First-principles data

Crystal & System & Functional & Remark & Result \\
\hline
interstitially incorporated P in amorphous Ru70Ta30 & relaxed from the largest voids, mean over sites & PBEsol on r2SCAN geometries & the same calculation in r2SCAN missed its lab check; a learned potential made the glass; single hops understate the barrier to diffusion & lowest hopping barrier (single jump) 1.16 eV \\
interstitially incorporated V in amorphous Ti35Al15N50 & relaxed from the largest voids, mean over sites & r2SCAN meta-GGA & this method missed its lab check; a learned potential made the glass; a lower path may be missing; other atoms move most in some hops; single hops understate the barrier to diffusion & lowest hopping barrier (single jump) 1.57 eV; solution energy at the saddle point of the lowest-barrier hop, relative to bulk V 1.88 eV \\
interstitially incorporated Zn in amorphous Ni50Zr50 & relaxed from the largest voids, mean over sites & PBEsol on r2SCAN geometries & the same calculation in r2SCAN missed its lab check; a learned potential made the glass; single hops understate the barrier to diffusion & lowest hopping barrier (single jump) 0.76 eV \\
interstitially incorporated P in amorphous Cu50Zr50 & relaxed from the largest voids, mean over sites & r2SCAN meta-GGA & this method missed its lab check; a learned potential made the glass; some hops end in hardly any well; single hops understate the barrier to diffusion & lowest hopping barrier (single jump) 1.05 eV \\
interstitially incorporated Na in amorphous Ir45Ta55 & relaxed from the largest voids, mean over sites & r2SCAN meta-GGA & this method missed its lab check; a learned potential made the glass; single hops understate the barrier to diffusion & lowest hopping barrier (single jump) 1.55 eV \\
interstitially incorporated Ta in amorphous NbN & relaxed from the largest voids, mean over sites & RPBE on r2SCAN geometries & the same calculation in r2SCAN missed its lab check; a learned potential made the glass; other atoms move most in some hops; the glass settled further at some sites; some hops don't start from their lowest state; single hops understate the barrier to diffusion & lowest hopping barrier (single jump) 1.92 eV; solution energy at the saddle point of the lowest-barrier hop, relative to bulk Ta 2.18 eV \\
interstitially incorporated Ga in amorphous TiN & relaxed from the largest voids, mean over sites & PBEsol on r2SCAN geometries & the same calculation in r2SCAN missed its lab check; a learned potential made the glass; a lower path may be missing; other atoms move most in some hops; the glass settled further at some sites; single hops understate the barrier to diffusion & lowest hopping barrier (single jump) 1.64 eV \\
interstitially incorporated In in amorphous W2C & relaxed from the largest voids, mean over sites & r2SCAN meta-GGA & this method missed its lab check; a learned potential made the glass; single hops understate the barrier to diffusion & lowest hopping barrier (single jump) 2.68 eV \\
interstitially incorporated K in amorphous Ru46W28N26 & relaxed from the largest voids, mean over sites & PBEsol on r2SCAN geometries & the same calculation in r2SCAN missed its lab check; a learned potential made the glass; single hops understate the barrier to diffusion & lowest hopping barrier (single jump) 3.25 eV; solution energy at the saddle point of the lowest-barrier hop, relative to bulk K 4.69 eV \\
an extra Sn atom in amorphous Ta39Al14N47 & relaxed from the largest voids, mean over sites & r2SCAN meta-GGA & this method missed its lab check; a learned potential made the glass; single hops understate the barrier to diffusion & lowest hopping barrier (single jump) 2.02 eV; solution energy at the saddle point of the lowest-barrier hop, relative to bulk Sn 4.66 eV \\
interstitially incorporated Y in amorphous Ta40W35Si25 & relaxed from the largest voids, mean over sites & RPBE on r2SCAN geometries & the same calculation in r2SCAN missed its lab check; a learned potential made the glass; some hops end in hardly any well; single hops understate the barrier to diffusion & lowest hopping barrier (single jump) 2.35 eV; solution energy at the saddle point of the lowest-barrier hop, relative to bulk Y 4.85 eV \\
interstitially incorporated Be in amorphous Ta4N5 & relaxed from the largest voids, mean over sites & r2SCAN meta-GGA & this method missed its lab check; a learned potential made the glass; single hops understate the barrier to diffusion & lowest hopping barrier (single jump) 1.06 eV \\